Simulation summary

We ran r²SCAN on InLaO3 (space group P6_3cm) and found that its bulk modulus K is 140 GPa.
We ran r²SCAN on Co4DyB (space group P6/mmm) and found that its bulk modulus K is 169 GPa.
We ran r²SCAN on SrCaRu2O6 (space group Pmc21) and found that its bulk modulus K is 191 GPa.
We ran r²SCAN on Mo6Co7 (space group R-3m) and found that its bulk modulus K is 236 GPa.